DFT results

When inverse trirutile Cr2TeO6 (100) (terminated by 3 O, with Cr2Te beneath, from the bulk band edges) is calculated with r2SCAN+U, the ionization potential is 7.69 eV.
When Be on the Mg site in tetragonal MgBeSi2P4 (No. 82) (at the defect's most favorable μ limit) is calculated with r2SCAN with HSE06 band edges, the formation energy with Fermi level at valence band top (charge +2) is 0.67 eV and the formation energy with Fermi level at valence band top (charge 0) is -0.09 eV.
When Se-site F in monoclinic Cu2CdSnSe2S2 (No. 5) is calculated with r2SCAN with HSE06 band edges (remark: further charges may be stable), the transition level above valence band (+1/-1) is 0.81 eV and the transition level below conduction band (+1/-1) is 0.05 eV.
We ran r2SCAN on orthorhombic CaAu2 (101) (No. 74) (terminated by 2 Au, with Ca beneath) and found that its outer atoms move out from slab middle (Au) is -0.03 Å.